With WC, we obtain for MgMnSr2O2Se2 (space group Cm) (remark: doubtful: it includes the strain energy of another functional's geometry) a heat of formation of -2.04 eV atom⁻¹. With SCAN, we obtain for ZrHf2Ca3O9 (space group Cmmm) (remark: doubtful: it includes the strain energy of another functional's geometry) a heat of formation of -3.57 eV atom⁻¹. With r²SCAN, we obtain for AlGaSrTe4 (space group P4/nbm) a heat of formation of -0.96 eV atom⁻¹. With r2SCAN+D3(BJ), we obtain for KLiTa2O6 (space group Fm-3m) a heat of formation of -2.87 eV atom⁻¹. Calculations on Mg4S2SeTe (space group Cm) with MS0 (remark: doubtful: it includes the strain energy of another functional's geometry) yield a heat of formation of -1.28 eV atom⁻¹. With HSE, we obtain for MgPb2Zn2Se5 (space group I-4m2) a heat of formation of -0.73 eV atom⁻¹. With OFR2, we obtain for GaZrSc (space group I4mm) a heat of formation of -0.41 eV atom⁻¹. Calculations on ZnLi7 (space group Fm-3m) with HSE (remark: doubtful: it includes the strain energy of another functional's geometry) yield a heat of formation of -0.03 eV atom⁻¹.